Task: estimate the PBE force theorem, mean field result for manganese(III) fluoride in R-3 (transition: Curie).
Answer: mean-field Curie temperature from the magnetic force theorem 334 K